Relaxed structures from a DFT study of these cases:
- an O vacancy near the interface of amorphous SiO2 on amorphous InGaZnO4
- an O vacancy with added H near the interface of amorphous SiO2 on amorphous InGaZnO4

They can include metastable forms and reference structures, such as a clean host or a free molecule. Learned potentials proposed many of the starting structures, and made any amorphous part.

A periodic cell (Ga20HIn20O149Si35Zn20, charge +3), relaxed in r2SCAN:
245
Lattice="11 0 0 0 11 0 0 0 26.3236" pbc="T T T"
O 6.824 4.441 0.003
Si 9.342 10.051 0.169
O 7.675 9.988 0.305
O 6.676 1.798 0.45
O 4.677 10.214 0.378
Zn 0.426 5.729 0.503
O 1.576 7.379 0.521
O 9.874 0.527 0.638
Zn 8.719 2.125 0.604
O 4.568 3.618 0.619
O 1.936 2.394 0.68
O 1.9 10.267 0.764
Ga 6.289 0.073 0.908
In 5.377 5.722 0.886
O 9.511 5.972 0.954
O 6.567 7.472 1.169
O 10.019 8.97 1.184
In 0.811 0.822 1.567
In 8.56 7.52 1.831
Zn 2.855 3.684 1.915
Ga 0.953 8.613 1.882
O 1.045 4.712 2.15
O 9.021 3.198 2.166
O 4.322 5.487 2.656
Zn 4.656 9.422 2.699
Ga 10.647 3.655 2.831
O 2.692 8.519 2.813
O 6.2 10.868 2.758
O 6.09 2.99 3.07
O 0.003 7.415 3.079
O 0.411 2.021 3.202
O 0.605 10.234 3.152
O 3.584 10.972 3.215
Zn 7.873 2.502 3.521
In 4.867 1.472 3.63
O 3.237 2.857 3.613
Zn 3.625 7.028 3.634
O 8.139 8.51 3.647
Ga 5.534 4.599 3.756
Zn 0.874 5.848 3.85
O 7.05 5.656 3.911
Ga 2.271 10.027 4.01
Zn 7.538 10.266 4.145
O 8.594 0.871 4.304
O 5.103 8.276 4.31
O 10.386 4.506 4.504
In 10.692 0.7 4.647
In 9.899 8.067 4.705
O 2.457 6.154 4.929
Zn 6.794 7.377 4.867
Ga 2.662 2.2 5.221
O 1.762 0.573 5.357
In 8.412 4.924 5.374
O 4.859 4.591 5.465
O 7.358 3.113 5.559
O 2.488 9.056 5.609
H 0.486 9.543 5.704
O 4.432 1.696 5.76
O 10.55 9.786 5.809
O 8.575 6.937 5.883
O 0.151 7.006 6.051
Zn 4.673 8.855 6.119
O 1.963 3.569 6.311
Ga 3.255 4.999 6.285
O 7.584 10.283 6.285
O 10.259 1.851 6.363
Zn 10.966 3.689 6.359
Ga 1.879 7.462 6.4
In 8.148 1.344 6.476
Ga 5.745 3.514 6.73
O 6.165 7.802 6.927
O 9.494 4.727 7.262
In 2.125 10.527 7.278
O 3.049 6.447 7.409
Ga 9.949 6.59 7.45
O 4.278 10.11 7.512
Ga 4.61 0.937 7.582
O 6.239 1.789 7.596
O 6.716 4.883 7.632
Ga 7.496 8.938 7.578
O 4.107 3.915 7.866
O 2.849 1.342 8.013
O 1.477 8.615 8.018
Zn 10.573 9.379 8.026
O 9.151 8.191 8.148
Zn 10.499 1.664 8.45
Ga 2.467 3.072 8.422
Zn 5.77 6.584 8.432
O 8.585 2.144 8.475
O 0.44 10.994 8.485
Ga 8.027 3.987 8.624
O 0.622 3.3 8.739
O 0.333 6.227 8.732
O 6.969 9.482 9.288
In 2.291 7.043 9.366
Ga 6.771 1.471 9.483
O 4.372 7.7 9.462
O 5.006 0.735 9.641
Ga 10.815 4.731 9.651
Zn 4.873 4.128 9.835
In 4.846 9.639 9.809
O 6.662 3.314 9.9
O 8.974 4.952 9.89
O 3.168 3.064 10.21
Zn 1.03 9.867 10.294
O 6.302 6.183 10.386
O 3.5 5.602 10.515
O 2.912 10.202 10.775
O 10.293 10.48 10.794
O 7.663 0.737 10.891
In 8.365 9.674 10.881
In 3.232 1.209 11.072
O 1.418 8.071 11.054
Ga 7.953 5.892 11.191
O 0.567 5.045 11.302
Ga 4.776 6.759 11.32
O 9.773 2.612 11.386
Zn 2.39 4.316 11.498
O 8.963 7.38 11.583
Ga 10.572 1.012 11.865
In 7.741 2.687 11.864
O 1.302 1.652 11.953
O 4.815 8.558 12.003
O 5.675 2.495 12.287
In 0.178 6.964 12.345
O 7.584 4.698 12.542
Zn 10.578 3.921 12.609
In 2.757 8.963 12.81
O 7.586 9.512 12.788
O 4.576 5.765 13.04
O 3.613 1.135 13.134
O 9.921 0.098 13.38
O 2.463 4.209 13.42
O 2.21 6.907 13.367
Si 5.138 1.575 13.55
Zn 8.521 7.924 13.527
Ga 5.787 9.239 13.544
O 10.22 5.575 13.619
O 10.406 8.443 13.637
O 5.954 0.166 13.67
O 1.363 10.205 13.702
Zn 7.924 0.223 13.772
In 5.982 4.297 13.919
Si 3.129 5.653 13.886
In 1.899 2.097 14.016
O 8.218 2.14 13.982
O 10.846 2.718 14.097
Si 10.834 9.931 14.121
O 6.669 7.789 14.369
O 4.106 9.231 14.515
O 5.179 2.599 14.768
Si 9.463 2.592 14.961
Si 9.765 5.511 15.184
O 8.669 6.713 15.408
O 9.084 4.079 15.489
O 6.375 5.366 15.55
O 3.448 5.644 15.462
Si 7.017 6.8 15.634
O 10.355 10.061 15.671
O 2.114 2.094 15.983
O 0.052 5.711 16.114
Si 4.051 9.726 16.097
O 9.718 1.577 16.182
O 5.391 10.603 16.286
O 2.738 10.58 16.449
O 7.893 10.793 16.461
Si 9.5 0.036 16.643
Si 3.602 5.123 17.009
O 6.629 7.501 17.026
Si 2.466 1.049 17.136
O 4.415 3.75 17.062
O 4.175 8.491 17.113
Si 6.514 0.192 17.273
O 6.316 1.79 17.42
O 2.097 4.961 17.604
Si 0.581 5.521 17.627
O 4.464 6.129 17.944
Si 5.238 7.534 17.875
O 3.787 1.434 18.009
Si 4.967 2.541 17.956
O 1.254 0.968 18.198
O 9.932 10.775 18.162
O 0.563 6.997 18.294
O 10.581 4.55 18.463
O 6.459 10.53 18.754
Si 10.914 0.731 19.039
O 10.042 2.078 19.27
O 5.71 8.076 19.334
O 5.346 3.106 19.435
O 2.589 8.078 19.645
Si 10.317 3.587 19.738
Si 1.125 7.384 19.745
Si 5.844 9.596 19.921
O 3.111 4.083 20.4
O 4.319 9.958 20.355
O 0.282 0.058 20.452
O 0.136 8.422 20.494
O 1.272 6.042 20.63
O 0.635 3.511 20.661
Si 4.681 3.875 20.671
O 9.088 4.13 20.686
O 5.286 5.368 20.906
Si 3.311 8.819 20.897
Si 1.745 4.576 21.078
Si 0.59 9.746 21.323
O 6.684 9.713 21.3
O 2.152 9.577 21.738
O 4.04 7.663 21.8
O 4.881 3.026 22.042
Si 5 6.402 22.111
Si 8.777 3.952 22.258
O 7.463 3.068 22.542
O 6.453 6.967 22.531
O 1.904 4.625 22.687
O 10.787 9.854 22.708
O 6.021 0.828 22.809
Si 6.7 10.364 22.797
Si 6.04 2.42 22.978
O 10.094 3.348 22.979
O 8.888 8.043 22.96
O 8.54 5.386 23.075
O 8.275 10.609 23.137
Si 7.851 6.862 23.281
O 4.35 5.53 23.358
Si 9.414 9.516 23.426
Si 2.901 4.988 23.879
O 6.02 9.453 23.946
O 5.717 2.789 24.541
Si 10.537 3.309 24.53
O 0.717 2.209 24.728
O 2.308 6.263 24.718
O 2.936 3.624 24.802
O 7.575 6.874 24.902
O 9.726 9.564 25.02
O 2.909 9.014 25.127
O 3.006 0.833 25.233
O 10.863 4.785 25.172
O 9.113 3.013 25.312
Si 2.209 2.285 25.387
In 8.67 5.141 25.598
In 6.148 8.378 25.622
Si 2.758 7.477 25.686
Si 3.125 10.383 25.999
Si 5.87 3.106 26.108
O 4.317 7.162 26.124

A periodic cell (Ga20In20O149Si35Zn20, charge +2), relaxed in HSE06:
244
Lattice="11 0 0 0 11 0 0 0 26.3236" pbc="T T T"
O 6.812 4.452 0.007
Si 9.327 10.051 0.159
O 7.662 10.011 0.295
O 4.668 10.259 0.342
O 6.665 1.812 0.449
Zn 0.427 5.731 0.528
O 1.6 7.378 0.541
O 9.875 0.522 0.614
Zn 8.723 2.121 0.594
O 4.561 3.633 0.612
O 1.91 2.363 0.672
O 1.909 10.273 0.754
Ga 6.266 0.085 0.9
In 5.396 5.737 0.911
O 9.521 5.982 0.975
O 6.661 7.431 1.128
O 10.014 8.973 1.157
In 0.8 0.786 1.591
Zn 2.833 3.661 1.904
In 8.627 7.528 1.896
Ga 0.973 8.607 1.913
O 9.034 3.196 2.156
O 1.031 4.688 2.164
O 4.371 5.505 2.673
O 6.178 10.883 2.746
O 2.692 8.509 2.843
Zn 4.646 9.439 2.769
Ga 10.656 3.612 2.856
O 6.074 2.988 3.105
O 10.96 7.426 3.081
O 0.618 10.198 3.125
O 0.36 1.956 3.224
O 3.561 10.963 3.25
Zn 7.87 2.522 3.512
In 4.842 1.47 3.619
O 3.213 2.836 3.593
Zn 3.643 7.03 3.665
O 8.182 8.55 3.658
Ga 5.553 4.606 3.786
O 7.066 5.656 3.929
Zn 0.826 5.864 3.88
Ga 2.243 10.014 4.059
Zn 7.537 10.293 4.159
O 8.565 0.911 4.321
O 5.147 8.267 4.302
O 10.386 4.488 4.508
In 10.67 0.634 4.714
In 9.981 8.213 4.751
O 2.444 6.158 4.921
Zn 6.852 7.407 4.854
Ga 2.651 2.196 5.211
O 1.765 0.569 5.339
In 8.449 4.966 5.367
O 4.833 4.591 5.475
O 7.36 3.182 5.593
O 2.626 9.036 5.622
O 4.412 1.673 5.723
O 8.622 6.974 5.848
O 10.501 9.867 5.804
O 0.166 7.004 6.049
Zn 4.677 8.851 6.127
O 1.953 3.569 6.286
Ga 3.219 5.009 6.278
O 7.471 10.354 6.299
O 10.232 1.876 6.373
Zn 10.952 3.697 6.382
Ga 1.87 7.511 6.405
In 8.122 1.383 6.463
Ga 5.746 3.569 6.752
O 6.177 7.824 6.937
In 2.07 10.524 7.214
O 9.477 4.776 7.275
O 3.001 6.442 7.409
Ga 9.944 6.645 7.443
Ga 4.579 0.952 7.532
O 4.264 10.131 7.529
O 6.189 1.839 7.594
Ga 7.489 8.983 7.564
O 6.687 4.917 7.683
Zn 10.537 9.471 7.725
O 4.072 3.915 7.864
O 2.819 1.339 7.956
O 1.478 8.641 8.021
O 9.14 8.248 8.129
Zn 10.477 1.668 8.434
Ga 2.448 3.054 8.41
O 0.423 0.001 8.493
O 8.549 2.168 8.459
Zn 5.803 6.63 8.46
Ga 8.017 4.004 8.62
O 0.608 3.323 8.715
O 0.309 6.261 8.747
O 6.937 9.502 9.276
In 2.283 7.049 9.354
Ga 6.71 1.514 9.474
O 4.36 7.71 9.473
O 4.971 0.757 9.645
Ga 10.81 4.752 9.635
In 4.792 9.667 9.725
Zn 4.831 4.113 9.805
O 6.636 3.342 9.908
O 8.973 4.908 9.916
O 3.13 3.036 10.206
Zn 0.99 9.814 10.173
O 6.336 6.257 10.413
O 3.521 5.598 10.504
O 7.649 0.781 10.85
In 8.344 9.754 10.811
O 2.888 10.193 10.754
O 10.288 10.463 10.823
In 3.203 1.184 11.075
O 1.414 8.052 11.053
Ga 7.966 5.879 11.2
O 0.567 5.029 11.292
Ga 4.78 6.77 11.311
O 9.792 2.568 11.422
Zn 2.394 4.327 11.483
O 9.017 7.316 11.609
In 7.766 2.695 11.845
Ga 10.596 0.971 11.894
O 1.313 1.625 12
O 4.775 8.539 12.03
O 5.722 2.493 12.304
In 0.159 6.948 12.332
O 7.584 4.682 12.541
Zn 10.609 3.89 12.614
O 7.562 9.508 12.699
In 2.74 8.938 12.785
O 4.577 5.751 13.037
O 3.64 1.161 13.122
O 9.937 0.062 13.409
O 2.476 4.201 13.412
O 2.213 6.889 13.361
Si 5.167 1.574 13.547
Zn 8.525 7.95 13.475
Ga 5.78 9.235 13.522
O 10.258 5.538 13.633
O 5.968 0.158 13.679
Zn 7.936 0.209 13.709
O 10.411 8.413 13.661
O 1.373 10.15 13.732
In 5.987 4.291 13.899
Si 3.135 5.645 13.878
In 1.931 2.11 14.023
O 8.251 2.116 13.969
O 10.873 2.696 14.121
Si 10.845 9.893 14.145
O 6.729 7.848 14.394
O 4.116 9.238 14.515
O 5.203 2.599 14.762
Si 9.482 2.561 14.96
Si 9.778 5.478 15.183
O 8.689 6.676 15.413
O 9.1 4.046 15.492
O 6.364 5.399 15.501
O 3.442 5.63 15.458
Si 7.05 6.806 15.623
O 10.354 10.028 15.692
O 2.131 2.049 15.984
O 0.056 5.681 16.128
Si 4.077 9.715 16.092
O 9.721 1.545 16.183
O 5.401 10.607 16.305
O 2.762 10.549 16.478
O 7.902 10.777 16.521
Si 9.508 0.012 16.658
Si 3.613 5.123 17.001
O 6.669 7.472 17.036
Si 2.486 1.02 17.143
O 4.417 3.746 17.066
O 4.218 8.473 17.096
Si 6.518 0.191 17.297
O 6.322 1.79 17.441
O 2.114 4.974 17.611
Si 0.589 5.504 17.632
O 4.486 6.122 17.93
Si 5.273 7.52 17.863
O 3.797 1.428 18.014
Si 4.968 2.538 17.96
O 1.285 0.937 18.213
O 9.963 10.749 18.17
O 0.543 6.975 18.306
O 10.611 4.518 18.471
O 6.445 10.539 18.779
Si 10.944 0.7 19.044
O 10.08 2.047 19.27
O 5.728 8.072 19.324
O 5.329 3.103 19.441
O 2.57 8.059 19.643
Si 10.333 3.556 19.739
Si 1.11 7.365 19.751
Si 5.835 9.585 19.925
O 4.305 9.926 20.349
O 3.104 4.071 20.445
O 0.302 0.031 20.459
O 0.129 8.403 20.505
O 1.264 6.027 20.634
O 0.633 3.501 20.687
Si 4.676 3.856 20.688
O 9.079 4.074 20.656
O 5.29 5.343 20.919
Si 3.303 8.788 20.893
Si 1.735 4.57 21.106
Si 0.595 9.72 21.333
O 6.66 9.71 21.306
O 2.154 9.542 21.744
O 4.031 7.63 21.785
O 4.887 2.993 22.044
Si 4.994 6.38 22.116
Si 8.767 3.94 22.231
O 7.46 3.054 22.535
O 6.434 6.96 22.538
O 1.881 4.649 22.71
O 10.797 9.831 22.717
O 6.027 0.816 22.845
Si 6.713 10.357 22.801
O 8.873 8.046 22.927
Si 6.046 2.409 22.991
O 10.075 3.353 22.975
O 8.54 5.396 22.969
O 8.294 10.614 23.085
Si 7.857 6.846 23.241
O 4.336 5.509 23.352
Si 9.408 9.508 23.41
Si 2.893 4.982 23.898
O 6.08 9.433 23.96
O 5.723 2.8 24.543
Si 10.514 3.339 24.525
O 0.687 2.234 24.721
O 2.916 3.609 24.802
O 2.34 6.255 24.756
O 7.609 6.837 24.861
O 9.682 9.558 25.004
O 2.912 9.008 25.131
O 2.966 0.827 25.198
O 10.839 4.811 25.165
O 9.098 3.05 25.314
Si 2.176 2.273 25.382
In 6.218 8.357 25.627
In 8.667 5.157 25.651
Si 2.784 7.482 25.713
Si 3.121 10.391 25.988
Si 5.863 3.119 26.113
O 4.348 7.18 26.144
